Simulation summary

Compound	Space group	Theory	Remark	Electron band mass [m₀]
AsFrKNa	P-3m1, #164	r²SCAN+D3(BJ)+SOC	doubtful: it relaxed to a cell whose proportions differ from the given one's by over 8%	0.12